Computed values

Formula; Space group; Theory; Volume [Å³/atom]
ordered BaAl0.5Ga1.5O4; P1; GGA-PBEsol; 15